DFT results

Calculations on InAl2BN4 (space group P-42m) (+2% uniaxial strain along [001], other dimensions held) with DFT-PBEsol yield an average nearest-neighbor distance ⟨dNN⟩ of 1.782 Å, a shortest B–neighbor distance in the first coordination shell of 1.662 Å and a distance from B to its farthest first-shell neighbor of 1.662 Å.